Al2SbAs (P-4m2), Re on Al's site, an ordered alloy / r2SCAN+rVV10 (remark: this charge state isn't settled) / nearest-neighbour Re–As distance, charge state +1 2.43 Å / rhenium displacement from the lattice site in the +1 charge state 0.13 Å